Simulation summary

formula & symmetry & system & functional & remark & result \\
\hline
Cd$_3$SnSe$_2$Te$_2$ & Pm & - & rVV10 & - & D(E) averaged from about 0.2 eV below to about 0.2 eV above E$_F$ 0.271 states/eV per atom \\
La3Tl & Pm-3m & +2.4% biaxial strain in the (001) plane, other dimensions held & rev-vdW-DF2 & - & D(E) averaged from about 0.2 eV below to about 0.2 eV above E$_F$ 1.367 states/eV per atom; mean Fermi velocity ⟨v$_F$⟩ 2.796 10⁵ m/s \\
CaAlMn2Bi4 & Pmm2 & on the lattice of CaMgMn2Bi4 & PBEsol & doubtful & D(E) averaged from about 0.2 eV below to about 0.2 eV above E$_F$ 0.619 states/eV per atom \\
body-centered cubic Ag & - & - & PBEsol+SOC & - & D(E) averaged from about 0.2 eV below to about 0.2 eV above E$_F$ 0.294 states/eV per atom; mean Fermi velocity ⟨v$_F$⟩ 13.52 10⁵ m/s \\
Pd$_2$SrAs$_2$ & I4/mmm & - & LDA & - & D(E) averaged from about 0.2 eV below to about 0.2 eV above E$_F$ 0.384 states/eV per atom \\
ordered Zr$_{0.5}$Ti$_{0.5}$Se$_2$ & I$\bar{4}$m2 & - & PBE & - & D(E) averaged from about 0.2 eV below to about 0.2 eV above E$_F$ 0.242 states/eV per atom \\
CrVH & Cm & - & WC & - & D(E) averaged from about 0.2 eV below to about 0.2 eV above E$_F$ 0.602 states/eV per atom; mean Fermi velocity ⟨v$_F$⟩ 2.816 10⁵ m/s \\
Al$_6$Ti$_2$Mo & C222 & - & SCAN & - & D(E) averaged from about 0.2 eV below to about 0.2 eV above E$_F$ 0.869 states/eV per atom \\